r2SCAN predicts that interstitial Ni in borosilicate glass at 4 B : 15 Si (charge +2, mean over cells' lowest sites) (remark: this method missed its lab check; the glass is a bond-switching model) has a separation of the nickel atom from its closest neighbor of 2.00 Å. r2SCAN gives an extra Ni atom in amorphous ZrO2 (charge +1, mean over cells' lowest sites) (remark: this method missed its lab check; a learned potential made the glass) a separation of the nickel atom from its closest neighbor of 1.93 Å.